Computed values

PBEsol gives ordered Ge0.5Si0.5O2 in P21/c ([010] axis strained uniaxially by -0.5%) a distance from germanium to the furthest atom in its first coordination sphere of 1.894 Å and a ⟨ε⊥⟩ of 0.157 %.

PBE gives PtNiGe2 in Pmc21 (+3.6% biaxial strain in the (001) plane) a distance from germanium to the furthest atom in its first coordination sphere of 3.020 Å and a strain along the (001) plane normal of -3.786 %.

PBEsol predicts that GeSi2N4 in P21/m ([010] axis strained uniaxially by -1%) has a distance from germanium to the furthest atom in its first coordination sphere of 1.850 Å and a ⟨ε⊥⟩ of 0.195 %.

r2SCAN gives ordered Si2.5Ge0.5C2 in Imm2 (-2.25% (001) biaxial strain) a distance from germanium to the furthest atom in its first coordination sphere of 2.269 Å and a strain along the (001) plane normal of 1.573 %.

PBEsol gives In2GeHfO7 in Cm (-1.5% (001) biaxial strain) a distance from germanium to the furthest atom in its first coordination sphere of 1.787 Å and a strain along the (001) plane normal of 1.607 %.

PBEsol predicts that PdNiGeSi in Pm ([100] axis strained uniaxially by +2.4%) has a distance from germanium to the furthest atom in its first coordination sphere of 2.793 Å and a ⟨ε⊥⟩ of -1.180 %.

PBE gives ordered Ge1.5Si1.5N4 in Pm (+1.5% (100) biaxial strain) a distance from germanium to the furthest atom in its first coordination sphere of 1.882 Å and a strain along the (100) plane normal of -1.180 %.

PBEsol predicts that ordered Ge0.125Si0.875 in Cm (+2.4% (001) biaxial strain) has a distance from germanium to the furthest atom in its first coordination sphere of 2.445 Å and a strain along the (001) plane normal of -1.514 %.

PBE gives GeSi11 in Cm (+3.6% biaxial strain in the (001) plane) a distance from germanium to the furthest atom in its first coordination sphere of 2.488 Å and a strain along the (001) plane normal of -2.031 %.

PBEsol predicts that ordered PtGe0.5Si0.5 in Pmn21 ([010] axis strained uniaxially by +1.5%) has a distance from germanium to the furthest atom in its first coordination sphere of 2.964 Å and a ⟨ε⊥⟩ of -0.564 %.

PBE gives Ge2N2O in Cmc21 (+1% (100) biaxial strain) a distance from germanium to the furthest atom in its first coordination sphere of 1.857 Å and a strain along the (100) plane normal of -0.437 %.

r²SCAN+rVV10 gives ordered Sn0.625Ge0.375O in Imm2 (+0.75% (001) biaxial strain) a distance from germanium to the furthest atom in its first coordination sphere of 2.068 Å and a strain along the (001) plane normal of -0.516 %.

PBEsol gives ordered Sn0.25Ge0.625Si0.125 in Pm ([100] axis strained uniaxially by +3%) a distance from germanium to the furthest atom in its first coordination sphere of 2.650 Å and a ⟨ε⊥⟩ of -0.662 %.

PBEsol gives IrNiGe2 in Pmn21 (-1% (001) biaxial strain) a distance from germanium to the furthest atom in its first coordination sphere of 2.602 Å and a strain along the (001) plane normal of 1.197 %.

LDA predicts that ordered Si0.5Ge0.5 in Pmm2 (+1.5% (001) biaxial strain) has a distance from germanium to the furthest atom in its first coordination sphere of 2.443 Å and a strain along the (001) plane normal of -1.236 %.

PBE predicts that orthorhombic NiGe in Pnma (+0.75% biaxial strain in the (001) plane) has a distance from germanium to the furthest atom in its first coordination sphere of 2.520 Å and a strain along the (001) plane normal of -0.743 %.

PBE predicts that germanium dioxide in Cc (+0.75% (001) biaxial strain) has a distance from germanium to the furthest atom in its first coordination sphere of 1.775 Å and a strain along the (001) plane normal of -0.287 %.

r2SCAN predicts that Sc2GeHfO7 in Cm (+2% (001) biaxial strain) has a distance from germanium to the furthest atom in its first coordination sphere of 1.799 Å and a strain along the (001) plane normal of -1.859 %.

PBE predicts that ordered Sn0.1Si0.4Ge0.5 in Cm (+3.6% (010) biaxial strain) has a distance from germanium to the furthest atom in its first coordination sphere of 2.729 Å and a strain along the (010) plane normal of -1.382 %.

r2SCAN gives AgCu2Ge in Pm ([010] axis strained uniaxially by -4.5%) a distance from germanium to the furthest atom in its first coordination sphere of 3.241 Å and a ⟨ε⊥⟩ of 2.375 %.

PBEsol predicts that CoNiGeSi in Pmc21 ([001] axis strained uniaxially by -2%) has a distance from germanium to the furthest atom in its first coordination sphere of 2.700 Å and a ⟨ε⊥⟩ of 0.999 %.

rev-vdW-DF2 gives Pb7GeO8 in Cm (+1% (001) biaxial strain) a distance from germanium to the furthest atom in its first coordination sphere of 1.949 Å and a strain along the (001) plane normal of -0.992 %.

PBE predicts that Ni4SiGe3 in Pm (-1% biaxial strain in the (001) plane) has a distance from germanium to the furthest atom in its first coordination sphere of 2.812 Å and a strain along the (001) plane normal of 0.989 %.

PBE predicts that Li4Au3Cu3Ge2 in Cm (+3.6% (010) biaxial strain) has a distance from germanium to the furthest atom in its first coordination sphere of 2.692 Å and a strain along the (010) plane normal of -2.498 %.